Simulation summary

With PBE, we obtain for cubic perovskite CaNbO3 a Poisson's ratio (Hill average) of 0.341, a longitudinal speed of sound in a polycrystal of 7.550 km/s, a transverse speed of sound in a polycrystal of 3.712 km/s and an elastic Debye temperature of 527.6 K.
With EAM (force field), we obtain for orthorhombic Au-Pb compound AuPb4 [Ccce] (shear strain of +5.4% between the [100] and [001] directions) an energy relative to the unstrained cell of 2.483 meV/atom and a shear stress of 0.493 GPa.